Calculated properties

Compound & Space group & measured & Theory & Remark & E_form [eV/atom] \\
\hline
LaIrZn & P-6m2 & - & HSE06 & doubtful: it includes the strain energy of another functional's geometry & -0.58 \\
AgLi3Ge2O6 & P21 & - & GGA-PBEsol & - & -1.64 \\
Al5Ag3 & Amm2 & - & HSE06 & - & -0.02 \\
Y6O & P-31m & - & r²SCAN & - & -0.87 \\
RbBr3 (rubidium tribromide) & P-1 & RbBr3 (Pnma): formation enthalpy = -100 kcal/mol, or -1.084 eV/atom (298 K) & r2SCAN+SOC & - & -1.16 \\
B4P2NSb & P-4m2 & - & TPSS & - & 0.11 \\
BiGaCo2Nb2 & I-42d & - & r²SCAN & - & -0.19 \\
CuAuTiMg & F-43m & - & TM & - & -0.24 \\
AlNi4La & Cmmm & AlNi4La (P6/mmm): formation enthalpy = -58.6 kcal/mol (aluminum solution calorimetry) & LDA & - & -0.48 \\
SrIrZn2 & R3m & - & LDA & doubtful: it includes the strain energy of another functional's geometry & -0.25 \\
SnTiZrSe6 & P3m1 & - & LDA & doubtful: it includes the strain energy of another functional's geometry & -0.90 \\
Mg2Pb4Se5Te & P3m1 & - & vdW-DF & - & -0.74 \\
W2S3Se & P3m1 & - & RPA@r2SCAN & doubtful: it includes the strain energy of another functional's geometry & -0.90 \\
BeBaSiO4 & Cm & - & r²SCAN & - & -3.18 \\
CoTi5 & P4/mmm & - & GGA-PBEsol & - & -0.13 \\
scheelite scandium orthovanadate & - & - & GGA-PBEsol & - & -2.95 \\
Rb2LiAsF6 & Fm-3m & - & GGA-PBEsol & - & -2.56 \\
Ba2BiInS5 & Cmc21 & - & AM05 & doubtful: it includes the strain energy of another functional's geometry & -1.38 \\
InRh2Ba & R-3m & - & HSE06 & - & -0.46 \\
AuLuO & P4/nmm & - & r²SCAN & - & -2.42 \\
Zn3La2Ge & Pmm2 & - & GGA-PBEsol & - & -0.50 \\
PbAgSc & F-43m & - & GGA-PBEsol & - & -0.29 \\
In5AlAs6 & P3m1 & - & r2SCAN+rVV10 & - & -0.38 \\
TaAuCu & P-6m2 & - & MACE-MPA-0 (machine-learned potential) & - & -0.02 \\